DFT results

Crystal; Space group; Case; Method; Remark; Result
monoclinic ZrO2; P21/c; C on O's site next to Ta on Zr's site; r²SCAN; -; "metastable (+5/+6) CTL above the VBM 0.43 eV; metastable (+4/+5) CTL above the VBM 2.01 eV; metastable (+3/+4) CTL above the VBM 1.79 eV; metastable (+2/+3) CTL above the VBM 1.86 eV; metastable (+1/+2) CTL above the VBM 2.07 eV; metastable (0/+1) CTL above the VBM 1.89 eV"
SrZnSnP2O8; P-1, #2; vacancy on the O sublattice, Wyckoff position 2i (0.17, 0.49, 0.39), at the chemical potential limit that most favours the defect; r2SCAN with HSE06 band edges; further charges may be stable; "defect formation energy at the valence band maximum (q = +2) -1.86 eV; defect formation energy at the valence band maximum (q = +1) 0.59 eV; defect formation energy at the valence band maximum (q = 0) 1.87 eV"